crystal; symmetry; case; functional; formation enthalpy [eV]
Mo2S2SeTe; P3m1; neutral Te vacancy, 24-atom cell, from the pure elements; r²SCAN+D3(BJ); 1.88